Simulation summary

According to DFT-PBEsol, the (10-10) facet of intermetallic Hf₂Ni₄ZnIn [P-3m1] (3.6 Å film) has a density of states N(E) averaged over approximately EF ± 0.2 eV of 0.896 states/eV per atom.
At the PBEsol+SOC level, the (111) facet of fcc NpH₂ (8.9 Å film) (remark: not the ground state; doubtful: differences from other cells or methods may come from unequal k-meshes, smearings or other settings) shows a density of states N(E) averaged over approximately EF ± 0.2 eV of 1.426 states/eV per atom, a maximum atom-resolved spin moment of 3.474 μ_B and a maximum absolute local orbital moment of 2.919 μ_B.
At the DFT-PBEsol level, the (100) facet of intermetallic TaNb₆Ru₇ [C2/m] (9.2 Å film) shows a density of states N(E) averaged over approximately EF ± 0.2 eV of 0.864 states/eV per atom.
At the DFT-PBEsol level, the (110) surface of Rh4Cu [I4/m] (4.2 Å film) shows a density of states N(E) averaged over approximately EF ± 0.2 eV of 2.246 states/eV per atom.
At the DFT (LDA) level, the (11-20) surface of 4H-Ag [P63/mmc] (7.2 Å film) (remark: doubtful) shows a density of states N(E) averaged over approximately EF ± 0.2 eV of 0.205 states/eV per atom.
At the DFT-r2SCAN level, the (110) surface of IrCoGe2 [Fm-3m] (8.5 Å film) shows a density of states N(E) averaged over approximately EF ± 0.2 eV of 0.505 states/eV per atom and a maximum atom-resolved spin moment of 1.530 μ_B.
According to DFT-HSE06, the (100) facet of intermetallic Mg₄Rh₃Cu [I4/mmm] (6.6 Å film) has a density of states N(E) averaged over approximately EF ± 0.2 eV of 0.337 states/eV per atom.
According to DFT (LDA), the (11-20) surface of CaHg2 [P6/mmm] (12.2 Å film) (remark: doubtful) has a density of states N(E) averaged over approximately EF ± 0.2 eV of 0.617 states/eV per atom.
At the DFT-PBEsol level, the (010) facet of intermetallic FeCo₆Ga₅ [Cmmm] (6.0 Å film) shows a density of states N(E) averaged over approximately EF ± 0.2 eV of 0.811 states/eV per atom, a near-EF spin polarization of -39.53 % and a maximum atom-resolved spin moment of 2.551 μ_B.
At the DFT-r2SCAN level, the (110) surface of Pd4NiIn5 [P4/mmm] (6.8 Å film) shows a density of states N(E) averaged over approximately EF ± 0.2 eV of 0.504 states/eV per atom.
According to DFT-r2SCAN, intermetallic YbZnSn [P6₃mc] (remark: doubtful) has a density of states N(E) averaged over approximately EF ± 0.2 eV of 1.704 states/eV per atom.
According to DFT-PBEsol, the (010) facet of yttrium ruthenium germanide Y₃Ru₂Ge₄ [C2/m] (8.6 Å film) has a density of states N(E) averaged over approximately EF ± 0.2 eV of 0.692 states/eV per atom.
According to r2SCAN+SOC, the (10-10) surface of HfZr2 [P6/mmm] (8.6 Å film) has a density of states N(E) averaged over approximately EF ± 0.2 eV of 1.192 states/eV per atom.
According to DFT (LDA), the (11-20) surface of Ti4SnC2P [P-6m2] (6.3 Å film) has a density of states N(E) averaged over approximately EF ± 0.2 eV of 0.706 states/eV per atom.
At the vdW-DF level, the vanadium manganese cobalt silicide VMnCoSi [F-43m] shows a density of states N(E) averaged over approximately EF ± 0.2 eV of 0.835 states/eV per atom, an avg. Fermi velocity vF of 1.814 10⁵ m/s, a near-EF spin polarization of 83.61 % and a maximum atom-resolved spin moment of 0.633 μ_B.
According to DFT-PBEsol, the (100) facet of barium scandium arsenide BaSc₂As₂ [I4/mmm] (8.8 Å film) has a density of states N(E) averaged over approximately EF ± 0.2 eV of 1.201 states/eV per atom.
At the DFT-HSE06 level, the (100) facet of intermetallic MgAg₂Cu [I4/mmm] (4.0 Å film) (remark: doubtful) shows a density of states N(E) averaged over approximately EF ± 0.2 eV of 0.386 states/eV per atom.
At the DFT-PBEsol level, the (111) facet of L12 Co₃Pd (8.3 Å film) shows a density of states N(E) averaged over approximately EF ± 0.2 eV of 0.993 states/eV per atom, a near-EF spin polarization of -71.54 % and a maximum atom-resolved spin moment of 1.801 μ_B.
According to BLYP, the (11-20) surface of YPt2Ga [P63/mmc] (10.8 Å film) has a density of states N(E) averaged over approximately EF ± 0.2 eV of 0.448 states/eV per atom.
According to DFT-r2SCAN, the (001) surface of Sc5BiSe4 [Immm] (9.7 Å film) has a density of states N(E) averaged over approximately EF ± 0.2 eV of 0.667 states/eV per atom.
At the DFT-PBEsol level, the sodium nickel oxide NaNiO₂ [Pmmn] shows a density of states N(E) averaged over approximately EF ± 0.2 eV of 0.295 states/eV per atom.
At the MS0 level, the (10-10) facet of intermetallic Y₃Ir₂AgIn₃ [P-62m] (19.7 Å film) (remark: doubtful) shows a density of states N(E) averaged over approximately EF ± 0.2 eV of 0.567 states/eV per atom.
At the optPBE-vdW level, the (101) surface of Sc2GaSn3 [I41/amd] (8.2 Å film) shows a density of states N(E) averaged over approximately EF ± 0.2 eV of 0.658 states/eV per atom.
At the DFT-r2SCAN level, TiIrGe [P-6m2] shows a density of states N(E) averaged over approximately EF ± 0.2 eV of 0.656 states/eV per atom and an avg. Fermi velocity vF of 4.304 10⁵ m/s.
At the DFT-HSE06 level, the (010) facet of intermetallic NiSn₂ [Pnma] (6.0 Å film) (remark: doubtful) shows a density of states N(E) averaged over approximately EF ± 0.2 eV of 0.452 states/eV per atom.
According to r2SCAN+SOC, the (11-20) facet of tantalum vanadium molybdenum carbide TaVMoC₂ [R3m] (9.1 Å film) has a density of states N(E) averaged over approximately EF ± 0.2 eV of 0.619 states/eV per atom.
At the HISS+SOC level, a (110)-oriented film of intermetallic TiRuRhZn (about 9 Å thick) shows a density of states N(E) averaged over approximately EF ± 0.2 eV of 0.402 states/eV per atom.
At the DFT-PBEsol level, the chromium rhodium nitride Cr₂RhN [R3m] shows a density of states N(E) averaged over approximately EF ± 0.2 eV of 0.896 states/eV per atom, an avg. Fermi velocity vF of 2.706 10⁵ m/s, an isotropic shear modulus μ (Hill approximation) of 150.3 GPa, a Hill-averaged Young's modulus of 387.7 GPa, an elastic constant C11 of 510.2 GPa and an elastic constant C12 of 168.2 GPa.
According to DFT-HSE06, the (100) facet of intermetallic TiCo [Pnma] (10.4 Å film) has a density of states N(E) averaged over approximately EF ± 0.2 eV of 0.468 states/eV per atom.
At the DFT-r2SCAN level, LaPt2ZnSi [P4/nmm] shows a density of states N(E) averaged over approximately EF ± 0.2 eV of 0.694 states/eV per atom.
According to r2SCAN+D3(BJ)+SOC, Ba3Sr [C2/m] has a density of states N(E) averaged over approximately EF ± 0.2 eV of 1.611 states/eV per atom.
At the DFT-PBEsol level, intermetallic NbNi [P4/mmm] shows a density of states N(E) averaged over approximately EF ± 0.2 eV of 0.904 states/eV per atom and an avg. Fermi velocity vF of 4.505 10⁵ m/s.